DFT results

Calculations on PtGe2 (Pnnm) with HSE06 yield a ΔH_f of -0.41 eV atom⁻¹.

With BLYP, we obtain for Mg4HgSTe4 (R3m) (remark: doubtful: it includes the strain energy of another functional's geometry) a ΔH_f of -0.91 eV atom⁻¹.

With SCAN+rVV10, we obtain for Sc2Te3 (R-3c) (remark: doubtful: it includes the strain energy of another functional's geometry) a ΔH_f of -1.33 eV atom⁻¹.

With HSE06, we obtain for CaAuP (P63/mmc) (remark: doubtful: it includes the strain energy of another functional's geometry) a ΔH_f of -0.93 eV atom⁻¹.

With LDA, we obtain for CsK2InCl4 (P2/m) a ΔH_f of -1.80 eV atom⁻¹.

Calculations on HfTiS4 (Imma) with LDA (remark: doubtful: it includes the strain energy of another functional's geometry) yield a ΔH_f of -1.63 eV atom⁻¹.

With r2SCAN, we obtain for Ta3Mo4 (R-3m) a ΔH_f of -0.20 eV atom⁻¹.

With r2SCAN, we obtain for Y2Pd2PBiO2 (P4mm) a ΔH_f of -1.94 eV atom⁻¹.

With r2SCAN+D4, we obtain for wurtz-stannite AgCd2GaS4 a ΔH_f of -0.77 eV atom⁻¹.

Calculations on Mg3VO4 (Cmmm) with PBEsol (remark: not the ground state) yield a ΔH_f of -2.44 eV atom⁻¹.

With HSE06, we obtain for ordered Cs0.25Rb0.5K0.25I (Cmmm) a ΔH_f of -1.71 eV atom⁻¹.

Calculations on Au3Co2NiO6 (C2/m) with r2SCAN+rVV10 (remark: not the ground state) yield a ΔH_f of -0.93 eV atom⁻¹.

With SevenNet-l3i5 (machine-learned potential), we obtain for TaAlCu4 (F-43m) a ΔH_f of -0.06 eV atom⁻¹.

Calculations on Y2ScAg3O6 (C2/m) with PBEsol yield a ΔH_f of -2.30 eV atom⁻¹.

Calculations on ordered LaTe0.5S0.5 (R-3m) with HSE06 yield a ΔH_f of -2.10 eV atom⁻¹.

Calculations on Y2AsTe (R3m) with PBEsol yield a ΔH_f of -1.53 eV atom⁻¹.

With LDA, we obtain for Mg2Li (C2/c) a ΔH_f of -0.04 eV atom⁻¹.

With PBEsol, we obtain for La3In2Ge (P-3m1) a ΔH_f of -0.59 eV atom⁻¹.

With LDA, we obtain for CaMgSn2O6 (R3) (remark: doubtful: it includes the strain energy of another functional's geometry) a ΔH_f of -2.56 eV atom⁻¹.

With SG4, we obtain for La2AgCu (Amm2) a ΔH_f of -0.14 eV atom⁻¹.

With HSE06, we obtain for NbCr2Si (Ama2) (remark: doubtful: it includes the strain energy of another functional's geometry) a ΔH_f of 0.23 eV atom⁻¹.

Calculations on Ta3N2 (R-3c) with rSCAN yield a ΔH_f of -1.09 eV atom⁻¹.

Calculations on TaGe2 (I4/mmm) with PBEsol yield a ΔH_f of -0.28 eV atom⁻¹.

Calculations on Rb2CuBi (Cmcm) with LDA (remark: doubtful: it includes the strain energy of another functional's geometry) yield a ΔH_f of -0.19 eV atom⁻¹.

Calculations on ScSiSe3 (R-3) with rVV10 yield a ΔH_f of -1.02 eV atom⁻¹.

Calculations on Al6Ge5 (R-3c) with MACE-MPA-0 (machine-learned potential) yield a ΔH_f of 0.07 eV atom⁻¹.

With HSE06, we obtain for TiVW (P4/nmm) a ΔH_f of 0.05 eV atom⁻¹.

Calculations on HfAuCu (P4/nmm) with PBEsol yield a ΔH_f of -0.35 eV atom⁻¹.

Calculations on MgSc2Zr (P4/mmm) with SCAN yield a ΔH_f of -0.05 eV atom⁻¹.

With PBEsol, we obtain for GaB2NSb2 (P3m1) a ΔH_f of 0.16 eV atom⁻¹.

Calculations on D019 WIr3 with r2SCAN yield a ΔH_f of -0.36 eV atom⁻¹.

Calculations on Cu2FeSiS4 (I-42m) with rMS-RPBEl (remark: not the ground state; doubtful: it includes the strain energy of another functional's geometry) yield a ΔH_f of -0.35 eV atom⁻¹.